First-principles data

With transition-state theory on CCSD(T)//PBE0-D3(BJ), we obtain for the gas-phase reaction Zr(MeCp)2Me(OMe) + HF → Zr(MeCp)2F(OMe) + CH4 (remark: not checked against measurements; the reactants first form a complex; the barrier from the reactants' complex may be much higher) a log10 of the rate per molecule in s⁻¹ under 100 Pa of the co-reactant (200 °C) of 1.1, a log10 of the rate per molecule in s⁻¹ under 100 Pa of the co-reactant (300 °C) of 1.3 and a log10 of the rate per molecule in s⁻¹ under 100 Pa of the co-reactant (400 °C) of 1.5.
With transition-state theory on ωB97M(2)//PBE0-D3(BJ), we obtain for the gas-phase reaction RuCp(allyl)(CO) + H2 → RuCpH(CO) + propene (remark: not checked against measurements; oxidative addition wasn't searched) a log10 of the rate per molecule in s⁻¹ under 100 Pa of the co-reactant (200 °C) of -17.6, a log10 of the rate per molecule in s⁻¹ under 100 Pa of the co-reactant (300 °C) of -13.7 and a log10 of the rate per molecule in s⁻¹ under 100 Pa of the co-reactant (400 °C) of -11.0.